DFT results

PBEsol on HSE06 geometries run on β-Ga2O3 [C2/m], aluminum–beryllium complex (Al_{Ga}–Be_{Ga}), charge 0, spin 1/2, on the Ga site with 4 O at a mean 1.84 Å and the Ga site with 6 O at a mean 2.00 Å, about C1 symmetry, nucleus: Ga with 6 O at 1.94 to 2.09 Å, 4.2 Å from the atom with the most spin finished: nuclear quadrupole coupling constant (NQCC) of gallium-69 = 9.01 MHz, spin density integrated over the atom's Voronoi cell = 0.000 electrons
rev-vdW-DF2 on r2SCAN+rVV10 geometries run on HfAl2O5 in the amorphous state, reaction Al-O + H2 → Al-H + H-O of one molecule with one Al-O bond, at the bond with the lowest transition state found (remark: barely checked against measurements; a learned potential made the glass; probably about 0.2 eV too low, to judge by coupled cluster on molecules; the search is unsure in glasses with a metal) finished: activation barrier ΔE‡ referenced to the molecule's most stable precursor state at the bond = 0.28 eV
HSE06 hybrid DFT run on BN [F-43m], carbon–oxygen complex (C_{B}–O_{N}), charge -1, spin 1/2, about Cs symmetry, nucleus: N with 4 B at 1.52 to 1.57 Å, 3.53 Å from the atom with the most spin, mean of 2 alike finished: isotropic ¹⁴N hfcc = 6.16 MHz, dipolar hyperfine coupling T of ¹⁴N (A∥ = A_iso + 2T) = 0.47 MHz, C_Q(¹⁴N) = -0.39 MHz, η_Q = 0.15, spin density integrated over the atom's Voronoi cell = 0.008 electrons, s-orbital spin population in the atom's PAW sphere = 0.002 electrons
RPBE//r2SCAN+rVV10 run on SnF4(001), reaction Sn(CF3COO)3* + F* → Sn vacancy + SnF(CF3COO)3(g) at a top Sn atom (originally bonded to 6 F), 1.65 nm² cell (remark: not checked against measurements; a state may be metastable) finished: energy required for desorption of the etch product = 0.39 eV
r2SCAN meta-GGA run on cubic Sc2O3, fluorine–zirconium complex (F_{O}–Zr_{Sc}), charge -2, on the Sc site with 6 O at 2.08 to 2.16 Å (remark: such values missed their lab check) finished: initial-state O 1s core-level shift ΔE_B with respect to the perfect crystal for the atom at 3.3 Å from the defect centre = -0.17 eV, initial-state O 1s ΔBE referenced to the defect-free host (1 atom, distance to defect center 3.5 Å, algebraic minimum over 2 nonequivalent sites at that distance) = -0.35 eV, initial-state O 1s core-level binding energy shift relative to the pristine crystal for an atom 3.5 Å from the defect center (higher value of 2 inequivalent site types at that distance) = -0.13 eV, initial-state O 1s core-level shift ΔE_B with respect to the perfect crystal for the atom at 4.2 Å from the defect centre = -0.41 eV, initial-state O 1s core-level shift ΔE_B with respect to the perfect crystal for the atom at 4.4 Å from the defect centre = -0.21 eV, initial-state O 1s core-level shift ΔE_B with respect to the perfect crystal for the atom at 4.9 Å from the defect centre = -0.63 eV
harmonic transition-state theory on rev-vdW-DF2 run on reaction Ni(dmap)* → Ni* + dmap* on Al/Ni-terminated NiAl(110) precovered with 5.3 Al(CH3) per nm², 0.94 nm² cell, dmap: 1-dimethylamino-2-propoxide (remark: this method missed its lab check on clean surfaces' barriers; the saddle has no imaginary mode on a rigid slab; a lower path may have been missed; DFT didn't follow the whole path) finished: log10 k_fwd (s⁻¹) at 200 °C = 8.3, log10 k_fwd (s⁻¹) at 300 °C = 9.1, log10 k_fwd (s⁻¹) at 400 °C = 9.7
r2SCAN+rVV10 run on adsorbate-free anatase TiO2(001), etch step NF3(g) → 2 F (each on 1 Ti) + NF (on 1 O), with the surface's Ti-O and Ti-O parted (NF3 breaking its N-F bond), 1.28 nm² cell (remark: not checked against measurements; the surface is metastable, as it has a lower form) finished: energy barrier from the adsorbed state = 0.23 eV, transition-state energy vs. reactants at infinite separation = -0.15 eV, barrier height for the reverse reaction = 4.81 eV, overall barrier (largest rise from any state to a later one) = 0.23 eV
r2SCAN+rVV10 run on polar orthorhombic (Pca21) Hf0.5Zr0.5O2 with Sc on 12.5% of the cation sites and compensating vacancies on 3.12% of the O sites, (001) film at -2% biaxial strain, one quasi-random Hf14Zr14Sc4O62 cell, uniform polarization reversal with the polar and spacer layers swapping roles (remark: this method missed its lab check; the polar phase is strongly distorted; real films switch at far lower fields) finished: intrinsic coercive field for forward switching, from the steepest slope of the energy path = 10.2 MV/cm, E_c,int from the path's maximum slope, backward direction = 3.9 MV/cm